Simulation summary

PBE+D3(BJ) run on trigonal Hf₂S₃Se (P3m1, no. 156), -1.5% biaxial strain in the (0001) plane finished: unit-cell parameter a = 3.578 Å, length of lattice vector c = 11.73 Å, density ρ = 6.797 g/cm^3, mean nearest-neighbor separation = 2.551 Å, d_min(S–first shell) = 2.522 Å, d_max from S to its first coordination shell = 2.537 Å
DFT-PBEsol run on wurtzite AlN finished: unit-cell parameter a = 3.121 Å, length of lattice vector c = 4.996 Å, density ρ = 3.231 g/cm^3, mean nearest-neighbor separation = 1.896 Å; vs measured: a = 3.112, c = 4.982 Å (wurtzite), density 3.26 g/cm³ (point group 6mm)
PBE+U run on rhombohedral Sr₃AuVO₆ (R3̄c, no. 167) finished: unit-cell parameter a = 9.584 Å, length of lattice vector c = 12.02 Å
DFT-PBE run on Nb3Mo5N8 (Cm), -0.8% uniaxial strain along [100] finished: unit-cell parameter a = 9.908 Å, lattice constant b = 5.820 Å, length of lattice vector c = 5.740 Å, density ρ = 8.736 g/cm^3, mean nearest-neighbor separation = 2.187 Å, d_min(N–first shell) = 2.177 Å
DFT-PBE run on orthorhombic Ni₃Fe (Pmmn, no. 59) finished: unit-cell parameter a = 4.062 Å, lattice constant b = 5.022 Å, length of lattice vector c = 4.355 Å, density ρ = 8.670 g/cm^3, mean nearest-neighbor separation = 2.489 Å, d_min(Ni–any atom) = 2.486 Å
DFT-r2SCAN run on orthorhombic Ta₃WMo₂ (Amm2, no. 38) finished: unit-cell parameter a = 3.204 Å, lattice constant b = 4.639 Å, length of lattice vector c = 13.51 Å, density ρ = 15.19 g/cm^3, mean nearest-neighbor separation = 2.725 Å, d_min(W–first shell) = 2.695 Å
DFT-PBE run on Ir2CoNi5Si8 (Pm), -2% uniaxial strain along [010] finished: unit-cell parameter a = 5.302 Å, lattice constant b = 3.272 Å, length of lattice vector c = 11.79 Å, density ρ = 7.809 g/cm^3, mean nearest-neighbor separation = 2.309 Å, d_min(Co–first shell) = 2.256 Å
DFT-PBE run on orthorhombic InGaPAs (Pmm2, no. 25), +0.5% biaxial strain in the (100) plane finished: unit-cell parameter a = 4.100 Å, lattice constant b = 4.159 Å, length of lattice vector c = 5.910 Å, density ρ = 4.787 g/cm^3, mean nearest-neighbor separation = 2.491 Å, d_min(P–first shell) = 2.439 Å